DFT results

formula	space group	case	theory	remark	result
rhodium silicide	Pnma	interstitial boron (B_i), B2H6/H2 atmosphere at 1 bar per gas, in the absence of compound formation	r2SCAN+rVV10 on rescaled r2SCAN geometries	not checked against measurements; beyond the dilute limit, so only a formal value	log10 of the solubility in B atoms per host atom (800 °C) -0.5
titanium	P63/mmc	B–vacancy complex, equilibrated vacancies, P_B2H6 = P_H2 = 1 bar, provided no compound phase forms	RPBE on rescaled r2SCAN geometries	not checked against measurements; beyond the dilute limit, so only a formal value	log10 of the solubility in B atoms per host atom (400 °C) 0.0; log10 of the solubility in B atoms per host atom (800 °C) 2.5
nickel monoaluminide	Pm-3m	interstitial boron (B_i), B2H6/H2 atmosphere at 1 bar per gas, in the absence of compound formation	RPBE on rescaled r2SCAN geometries	not checked against measurements	log10 of the solubility in B atoms per host atom (100 °C) -29.6; log10 of the solubility in B atoms per host atom (400 °C) -14.1; log10 of the solubility in B atoms per host atom (800 °C) -6.8